Within DFT (r2SCAN), Sn_Rh in RhSi [Pnma] is found to have a partial charge on tin from Bader analysis of 0.54 e, a magnetic moment on the Sn atom of 0 Bohr magnetons, a V_rel of 11.4 Å^3, a shortest Sn-Si interatomic distance of 2.61 Å and a shortest Sn-Rh interatomic distance of 2.75 Å.

Within DFT (r2SCAN), Sn_Al in AlTi2C [P63/mmc] is found to have a partial charge on tin from Bader analysis of -1.27 e, a magnetic moment on the Sn atom of 0 Bohr magnetons, a V_rel of 3.7 Å^3, a shortest Sn-Ti interatomic distance of 2.90 Å and a shortest Sn-Al interatomic distance of 3.14 Å.

Within DFT (r2SCAN), interstitial Sn in Mo2C [Pbcn] is found to have a partial charge on tin from Bader analysis of 0.05 e, a magnetic moment on the Sn atom of 0 Bohr magnetons, a V_rel of 20.8 Å^3, a shortest Sn-Mo interatomic distance of 2.50 Å and a shortest Sn-C interatomic distance of 2.65 Å.

A Sn atom (bonded to 4 F) of intact adsorbed SnF4 on Cu(111) (clean surface) (surface coverage 1.14 nm⁻²) was studied in r²SCAN on r²SCAN+rVV10 geometries (remark: partly dissociated, with a bond stretched by over 18%), where its ground-state q_Bader(Sn) equals 1.54 e, its Bader charge on Sn in the core-hole state, including the charge of the hole equals 1.88 e and its adsorbate Bader electron gain in the core-hole state (overstates charge transfer) equals 0.57.

Within DFT (r2SCAN), the V_O–H_i center in α-SnO [P4/nmm] (in the q = +1 charge state) (remark: the H fills the vacancy) is found to have an average net Bader charge of 4 tin atoms at a distance of 2.3 Å from the defect centre of 1.25 e, an average net Bader charge of 4 oxygen atoms at a distance of 2.6 Å from the defect centre of -1.31 e, an average net Bader charge of 4 oxygen atoms at a distance of 3.8 Å from the defect centre of -1.31 e and an average net Bader charge of 3 tin atoms at a distance of 4.3 Å from the defect centre of 1.32 e.

Within DFT (r2SCAN), a single interstitial Sn atom in a-ZrO2 (charge state q = +4, lowest-energy site per supercell, averaged over supercells) (remark: a learned potential made the glass) is found to have a Bader partial charge of tin of 2.56 e and a total magnetisation of 0.0 Bohr magnetons.

Within DFT (r2SCAN), Sn_Nb in NbN [P-6m2] is found to have a partial charge on tin from Bader analysis of 1.18 e, a magnetic moment on the Sn atom of 0 Bohr magnetons, a V_rel of 4.4 Å^3, a shortest Sn-N interatomic distance of 2.36 Å and a shortest Sn-Nb interatomic distance of 2.91 Å.